Calculated properties

Task: estimate the RPBE//r2SCAN+rVV10 result for the reaction Ni* + F* + HI(g) → NiI* + HF(g) at a top Ni atom (originally bonded to 5 F) on NiF2 (110) surface (A = 1.20 nm² per surface cell) (remark: not checked against measurements).
Answer: reaction energy of the ligand's uptake -0.31 eV

Q: What does ωB97M-V//r2SCAN+rVV10 give for the reaction Fe* + F* + HCl(g) → FeCl* + HF(g) at a top Fe atom (originally bonded to 5 F) on 5-fold site on the FeF3(01-12) surface (A = 1.33 nm² per surface cell) (remark: not checked against measurements; a state may be metastable)?
A: The reaction energy of the ligand's uptake is -0.09 eV.

Task: estimate the RPBE//r2SCAN+rVV10 result for the reaction Zr(C2H5)* + F* + Zn(C2H5)2(g) → Zr(C2H5)2* + ZnF(C2H5)(g) at a top Zr atom (originally bonded to 6 F) on amorphous-phase ZrF4 (A = 1.39 nm² per surface cell) (remark: not checked against measurements; one site of one small amorphous model).
Answer: reaction energy of the ligand's uptake 1.37 eV

Task: estimate the ωB97M-V//r2SCAN+rVV10 result for the reaction Zr* + F* + C2H6(g) → Zr(C2H5)* + HF(g) at a top Zr atom (originally bonded to 6 F; already out on the surface, 6.4 Å from its lattice site) on F-terminated m-ZrO2(-111) (18.0 F nm⁻²) (for a reconstructed variant of the surface, lateral cell area 1.33 nm²) (remark: not checked against measurements; includes a rearrangement of the surface; the surface has many rebuilt forms, and lower ones may exist; the surface is metastable, as it has a lower form).
Answer: reaction energy of the ligand's uptake 2.26 eV

Task: estimate the RPBE//r2SCAN+rVV10 result for the reaction Hf(hfac)3* + F* + Hhfac(g) → Hf(hfac)4* + HF(g) at a top Hf atom (originally bonded to 6 F) on HfF4 (-111) surface (A = 1.78 nm² per surface cell) (remark: not checked against measurements; a state may be metastable).
Answer: reaction energy of the ligand's uptake 0.24 eV

Q: What does RPBE//r2SCAN+rVV10 give for the reaction Pd* + PEt3(g) → Pd(PEt3)* at a top Pd atom (originally bonded to 4 Cl) on α-PdCl2(110) (1.55 nm² cell) (remark: not checked against measurements)?
A: The reaction energy of the ligand's uptake is -0.73 eV.

Task: estimate the HSE06-D3(BJ)//r2SCAN+rVV10 result for the reaction Si* + F* + CH3COOH(g) → Si(CH3COO)* + HF(g) at a top Si atom (originally bonded to 3 N and 1 F) on (0001) surface of β-Si3N4 covered with 6.0 F/nm² and 6.0 NH/nm² (A = 1.50 nm² per surface cell) (remark: not checked against measurements).
Answer: reaction energy of the ligand's uptake 0.45 eV

Q: What does r2SCAN+rVV10 give for the reaction Al(OCH3)2* + F* + Si(CH3)3(OCH3)(g) → Al(OCH3)3* + SiF(CH3)3(g) at a top Al atom (originally bonded to 3 N and 3 F) on AlN (0001) slab carrying 0.75 F per top Al (A = 1.33 nm² per surface cell) (remark: not checked against measurements; a state may be metastable; the polar slab has an unscreened field)?
A: The reaction energy of the ligand's uptake is -0.45 eV.

Task: estimate the rev-vdW-DF2//r2SCAN+rVV10 result for the reaction SnH3* + F* + H2(g) → SnH4* + HF(g) at a top Sn atom (originally bonded to 5 O and 1 F) on rutile-structured SnO2(110) after surface fluorination to 9.3 F/nm² (A = 1.29 nm² per surface cell) (remark: not checked against measurements; a state may be metastable; sensitive to the slab's thickness; the last uptake includes an O atom's return to its site).
Answer: reaction energy of the ligand's uptake 0.92 eV

Task: estimate the rev-vdW-DF2//r2SCAN+rVV10 result for the reaction HfI2* + F* + HI(g) → HfI3* + HF(g) at a top Hf atom (originally bonded to 6 F) on amorphous-phase HfOF2 (A = 1.39 nm² per surface cell) (remark: not checked against measurements; a state may be metastable; one site of one small amorphous model).
Answer: reaction energy of the ligand's uptake 0.45 eV

Task: estimate the rev-vdW-DF2//r2SCAN+rVV10 result for the reaction SnH3* + F* + SiH4(g) → SnH4* + SiH3F(g) at a top Sn atom (originally bonded to 6 F) on SnF4 (001) surface (A = 1.65 nm² per surface cell) (remark: not checked against measurements; a state may be metastable).
Answer: reaction energy of the ligand's uptake -0.13 eV

Q: What does rev-vdW-DF2//r2SCAN+rVV10 give for the reaction Al(SCH3)* + F* + CH3SH(g) → Al(SCH3)2* + HF(g) at a top Al atom (originally bonded to 3 O and 3 F) on fluorinated α-Al2O3(0001) with 15.3 F/nm² (A = 1.37 nm² per surface cell) (remark: not checked against measurements; a state may be metastable)?
A: The reaction energy of the ligand's uptake is 1.89 eV.